Computed values

We ran r2SCAN+rVV10 on ScNi4Zn (F-43m) (face: (1 1 0)) and found that its (110) surface energy (lowest-energy termination) is 1.84 J/m2 and its Φ_(110) (most stable termination) is 3.87 eV.